First-principles data

* cubic Cr4N (No. 221): MS-PBEl N(E) within ~0.2 eV of E_F 1.262 states/eV per atom